According to rev-vdW-DF2//r2SCAN+rVV10, the reaction Ga* + 3 F* + H2(g) → Ga vacancy + GaHF2(g) + HF(g) at a top Ga atom (originally bonded to 5 F) on (01-12) GaF3 at the fivefold site (lateral cell area of 2.01 nm²) (remark: r2SCAN+rVV10 missed its lab check on which materials etch) has an overall reaction energy per atom removed of 3.99 eV.